formula, case, theory, remark, work function change upon adsorption [eV], modulus of the adsorbate's Hirshfeld-projected spin magnetic moment [Bohr magnetons]
W(NtBu)2(NMe2)2 adsorbed on bare Ti(0001), "molecular adsorbate, areal density 0.64 nm⁻²", r2SCAN+rVV10, "partly dissociated, with a bond stretched by over 18%; the slab's magnetism is unchecked; the slab's magnetism is probably much exaggerated; at best metastable, as a reacted form is lower in r2SCAN+rVV10", -1.32, 1.08